DFT-r2SCAN run on amorphous In-Ga-O with In:Ga = 1:1, In atom (bonded to 6 O; 3.88 Å from the defect) at an O vacancy (charge +2; the missing O was bonded to 1 In and 2 Ga; nearest metals Ga at 2.2 Å, Ga at 2.3 Å, In at 2.5 Å, Ga at 2.8 Å and Ga at 3.6 Å) (remark: such values missed their lab check, which had only other elements; a learned potential made the glass) finished: ¹¹⁵In NMR quadrupolar coupling parameter C_Q = 183 MHz, electric-field-gradient (EFG) asymmetry η = 0.70
LAK on r²SCAN geometries run on amorphous In-Ga-Zn-O (In:Ga:Zn = 10:1:1), In atom (bonded to 5 O; 2.97 Å from the defect) at an O vacancy (charge +2; the missing O was bonded to 4 In; nearest metals In at 2.1 Å, In at 2.2 Å, In at 2.5 Å, In at 2.7 Å and In at 3.0 Å) (remark: such values missed their lab check, which had only other elements; a learned potential made the glass; includes a lasting rearrangement of the glass) finished: ¹¹⁵In NMR quadrupolar coupling parameter C_Q = 256 MHz